Calculated properties

trigonal KMgTeI (space group P3m1) / HSE06 / theoretical minimum direct band gap 3.378 eV / hole effective mass mh* harmonically averaged over directions 0.497 m_0
trigonal Ca2GeSe3 (space group P-3m1) / PET-OMAD-S (machine-learned potential) / G_VRH 33.42 GPa / modulus of elasticity (Hill average) 82.59 GPa / elastic stiffness coefficient c11 92.11 GPa / elastic stiffness coefficient c12 24.88 GPa / elastic stiffness coefficient c13 37.00 GPa / elastic stiffness coefficient c33 87.07 GPa